[CCSD(T)//ωB97X-D3(BJ)] gas-phase reaction e + GaH(AsH3) → Ga(AsH3) + H⁺ + 2e (remark: not checked against measurements): thermochemical threshold E_th(0 K) = 16.44 eV
[HSE06-D3(BJ)//r²SCAN+rVV10] α-cristobalite SiO2(101) surface with a single-silanol density of 4.9 nm⁻², reaction O-Hf(NEtMe)3* + N2H4 → O-Hf(NEtMe)2(NHNH2)* + HNEtMe (co-reactant's ligand exchange; following O-H* + Hf(NEtMe)4 → O-Hf(NEtMe)3* + HNEtMe; the grafted Hf is bonded to one O and one OH of the surface), lateral cell area of 1.63 nm² (remark: r2SCAN+rVV10 missed its lab check on barriers; a barrierless path may exist; a higher saddle may lie on the way; a lower path may exist): E_a (relative to the adsorbed state) = 1.33 eV, apparent activation energy (TS relative to the separated reactants) = 0.29 eV
[B2GP-PLYP-D3(BJ)//ωB97X-D3(BJ)] gaseous SnMe3(OH), name: hydroxotrimethyltin (remark: not checked against measurements; the ion is at best metastable): EA (adiabatic) = -0.40 eV, vertical detachment energy (VDE) of the anion = 1.00 eV
[r²SCAN] β-Si3N4 [P6_3/m, #176], oxygen-on-nitrogen substitution next to a phosphorus-on-silicon substitution, charge 0, Cs symmetry, atom: the defect's O, with 2 Si as neighbours: Si–O–Si valence angle = 131 °